r2SCAN gives GdFeSi2 (Cmcm) a largest site-resolved magnetic moment of 7.09 μB, a μ_0M of 0.00 T, an abs(P(E_F)) of 0.0 % and an energy of the lowest non-ferromagnetic order relative to the ferromagnetic state of -9 meV per magnetic atom.
r2SCAN predicts that GdMg4Cu2Cd (Immm) has a largest site-resolved magnetic moment of 7.18 μB, a μ_0M of 0.00 T, an abs(P(E_F)) of 0.0 % and an energy of the lowest non-ferromagnetic order relative to the ferromagnetic state of -10.2 meV per magnetic atom.